compound & system & theory & remark & most negative segregation energy from an interstitial site in bulk CuAl₂ (negative if segregation is favoured) [eV] \\
\hline
interstitial C at the metastable form of the Σ5 (310)[001] symmetric tilt grain boundary in θ-CuAl2 & one solute atom per 0.91 nm² & RPBE & not checked against measurements; a lower structure may exist & -0.47 \\
interstitial H at the metastable form of the coincidence interface of Al-terminated θ-CuAl2(001) with N-terminated WC-type TaN(0001) & one solute atom per 1.08 nm², matched at 3:15 surface cells, rotated by 15°, TaN strained by 0.1% and -3.7% & DFT (PBEsol) & not checked against measurements; an idealized interface, with no sites tried inside the TaN; the clean interface may be only metastable; a lower structure may exist & -0.47 \\